## OZn, ($\mathrm{V_{Zn}}$–$\mathrm{Al_{Zn}}$) defect complex, charge 0, spin 1/2, about C1 symmetry, nucleus: Zn with 4 O at 1.94 to 2.00 Å, 2.0 Å from the atom with the most spin
DFT-HSE06 results
remark: the isotropic part lacks core polarization
isotropic hyperfine coupling constant of ⁶⁷Zn: -18.6 MHz
⁶⁷Zn anisotropic hyperfine constant b (A∥ = a + 2b): -1.73 MHz

## GaInO$_{4}$Zn in P2/m, ($\mathrm{Zn_{Ga}}$–$\mathrm{Sn_{In}}$) defect complex, Ga and Zn ordered in rows, charge +1, spin 1/2, on the In site with 6 O at a mean 2.19 Å, about Cs symmetry, nucleus: Zn with 5 O at 1.96 to 2.19 Å, 2.07 Å from the atom with the most spin, mean of 2 alike
DFT-HSE06 results
remark: the isotropic part lacks core polarization
isotropic hyperfine coupling constant of ⁶⁷Zn: -11.5 MHz
⁶⁷Zn anisotropic hyperfine constant b (A∥ = a + 2b): -0.58 MHz

## diamond cubic Si in Fd-3m, B on Si's site next to Zn on Si's site, charge 0, spin 1/2, about Cs symmetry, nucleus: Zn with 3 Si at 2.34 to 2.42 Å, part of the defect, 2.42 Å from the atom with the most spin
DFT-HSE06 results
remark: the ground state is unsure; probably depends on the cell's size; the isotropic part lacks core polarization
isotropic hyperfine coupling constant of ⁶⁷Zn: -25.1 MHz
⁶⁷Zn anisotropic hyperfine constant b (A∥ = a + 2b): 10.4 MHz